Compound & Case & Method & Remark & Adsorption energy penalty vs. the clean surface (positive = weaker binding) [eV] \\
\hline
HI adsorbed on Mo(110) precovered with 4.5 N(CH3)2 per nm² & 1.12 nm² cell & rev-vdW-DF2 & this method missed its lab check on clean surfaces; the layer rearranges into a higher form than its reference, and a lower one may exist; an adsorbed state may be short-lived & 0.49 \\